{"compound": "ordered AlP₀.₂₅As₀.₇₅", "space_group": "#38", "system": "(001) in-plane biaxial strain of +1.5%", "method": "LDA", "theoretical E_g^dir [eV]": 1.327}
{"compound": "ordered W₀.₈Mo₀.₂N", "space_group": "#187", "system": "ε_[0001] = +3%, uniaxial", "method": "PET-OMAD-S (machine-learned potential)", "volume [Å3/atom]": 10.2}
{"compound": "HfZr3O8", "space_group": "R-3m", "method": "PBE", "hole effective mass (harmonic mean over directions) [m_0]": 0.716}
{"compound": "ordered Hf₀.₂₅Zr₀.₇₅S₂", "space_group": "#121", "method": "PBE", "remark": "without LO-TO splitting", "ω_max(Γ) [cm⁻¹]": 372}